compound, space group, system, theory, result
defect chalcopyrite HgGa2Se4, I-4, +1% uniaxial strain along [001], AM05, hole conductivity effective mass (directional harmonic mean) 0.244 mₑ
IrLaMgGe₂, I4̄m2, +3.6% [001] uniaxial strain, PBEsol, volume per atom 19.5 Å³ per atom